(101) surface of α-cristobalite SiO$_2$ with a single-silanol density of 4.9 nm⁻², adsorbed product of the step Hf-O-H* + ZnEt2 → Hf-O-ZnEt* + C2H6 (earlier: HfCl4 binds at O-H and loses Cl as HCl, then H2O replaces the grafted group's Cl with OH, releasing HCl (three times)), adsorbed at an areal density of 0.61/nm²
functional: r2SCAN on r2SCAN+rVV10 geometries
remark: the product may have lower forms
shift of the vacuum level by the adsorbate (relative to the adsorbate-free surface): -0.51 eV